First-principles data

compound  space group  system  functional  remark  result
β-Si₃N₄(0001) with NH₂ and NH coverages of 6.0 and 6.0 nm⁻²  -  band of the scissor of NH2 bonded to Si (3 modes per cell) at the reacting site before the step N-H* + Ru(EtCp)(dmpd) → N-Ru(EtCp)* + Hdmpd (dmpd = 2,4-dimethylpentadienyl), A_cell = 1.5 nm²  rev-vdW-DF2  not checked against measurements  IIR per cell (E ⊥ surface) 86 km/mol
a-InGaO (In:Ga = 1:2)  -  hydroxyl's O at interstitial H (charge -1; with two electrons trapped on metals)  HSE06 ΔSCF on r2SCAN geometries  a learned potential made the glass; without the cell's charged background, about 0.2 eV higher per unit of positive charge; some sites may ionize in a larger cell; some sites aren't minima in HSE06; most sites include a lasting rearrangement of the glass; most sites are probably less stable than at charge +1  O 1s core-level binding energy shift relative to the O average in the defect-free film, averaged over the 11 sites bonded to 1 In and 1 Ga 0.84 eV; O 1s core-level binding energy shift relative to the O average in the defect-free film, averaged over the 7 sites bonded to 1 In and 2 Ga 1.05 eV
wurtzite AlN  P63mc  Y on Al's site next to Zr on Al's site, charge 0, spin 1/2, about Cs symmetry, nucleus: Zr with 5 N at 2.05 to 2.72 Å, part of the defect and with the most spin  DD-PBE0 on HSE06 geometries  not checked against measurements; the sign means little, as η is near 1  ⁹¹Zr quadrupole coupling constant CQ 13.0 MHz
cubic gold  Fm-3m  tin on a gold site at a coherent twin boundary (CTB) on (111)  PBEsol on rescaled r2SCAN geometries (VASP)  not checked against measurements  segregation energy at the site closest to the fault plane (negative = bound) -0.063 eV